Task: estimate the r2SCAN result for CaLaC4 (P4/mmm).
Answer: calculated density 3.79 g/cm3, energy relative to competing phases 85 meV per atom, cohesive energy of the solid 6.28 eV/atom and N(EF) 0.24 per eV per atom

Q: What does r2SCAN give for YZnSi (P6₃/mmc)?
A: The modulus of elasticity in shear is 71 GPa and the Young's modulus is 169 GPa.

Experiment gives CdS (F-43m) a band gap of 2.42 eV (sphalerite, 298 K).
Q: What does HSE06 give for zinc-blende CdS?
A: The computed energy band gap is 2.1 eV.

Task: estimate the r2SCAN result for Pm2GeO5 (P21/c).
Answer: bulk modulus B0 133 GPa

Task: estimate the G0W0@r²SCAN result for ordered Hf₀.₅Zr₀.₅N (P6₃/mmc).
Answer: τe at 2 eV (G₀W₀) 12.2 fs, electron IMFP at 2 eV (G0W0) 6.6 nm, electron IMFP at 5 eV (G0W0) 0.8 nm, G0W0 hole lifetime at 2 eV 5.1 fs and G0W0 hole inelastic mean free path at 2 eV 3.4 nm

Q: What does HSE06+D3 give for CdTiSiO5 (C2/c)?
A: The V/N is 11 Å3/atom.

Task: estimate the r2SCAN result for CaCoGe (P4/nmm).
Answer: V/N 19 Å3/atom

Q: What does r²SCAN+rVV10 give for KSi3As3 (Pmn21)?
A: The modulus of elasticity in shear is 16 GPa and the Young's modulus is 42 GPa.

Q: What does r2SCAN give for BeSiO3 (R-3c) (temperature: 300, grain: 20)?
A: The lattice thermal conductivity κL in the c direction at room temperature from the phonon BTE with the r2SCAN functional is 14.74 W/m-K.

Task: estimate the r2SCAN result for Mg3N2 (Ia-3).
Answer: magnetic moment 0.0 μ_B/atom

Q: What does PBEsol give for ScGeSe (P4/nmm)?
A: The ΔHf is -1.1 eV/atom.

Task: estimate the HSE06 result for SrCu₂O₄ (Cmmm).
Answer: computed energy band gap 2.5 eV